First-principles data

A Ga atom (bonded to 4 O; 3.22 Å from the defect) at an O vacancy holding one H (charge -1; as H on metal; the missing O was bonded to 2 In and 1 Zn; nearest metals Zn at 1.7 Å, In at 1.7 Å, In at 2.3 Å, Zn at 3.2 Å and In at 3.3 Å) in amorphous InGaZnO4 of low density (5.53 g/cm³) was studied in r2SCAN meta-GGA (remark: not checked against measurements; a learned potential made the glass; metals trap two of the electrons, and in HSE06 such forms are almost never as stable as charge +1; without the cell's charged background, about 0.2 eV higher per unit of positive charge; with the core hole its sign may differ), where its Ga 1s binding energy shift in the initial-state approximation, relative to the Ga mean in the pristine film equals -0.25 eV and its Ga 1s BE shift (initial state only, same atom, defective minus pristine) equals -0.01 eV.

Ag solute in cubic Rh (rhodium) (Fm-3m) was studied in r2SCAN meta-GGA (remark: this method missed its lab check on differences between solutes), where its equilibrium activation energy for diffusion by the vacancy mechanism, relative to its most stable site equals 3.48 eV.

Within RPBE//rev-vdW-DF2, the elementary step AlH(CH3)2F* + * → AlH(CH3)F* + CH3* on Al-terminated RuAl(100) (remark: this method puts whole depositions too far uphill) is found to have a ΔE_rxn (species adsorbed separately) of -0.22 eV.

Within r2SCAN+rVV10, B2H6 on hydroxylated α-Al2O3(0001) with 15.3 bridging OH per nm² (coverage 0.73 per nm², intact) is found to have a minimum nonbonded B(ads)···O(surf) distance of 2.83 Å and a maximum adsorption-induced B–H bond length change of 0.019 Å.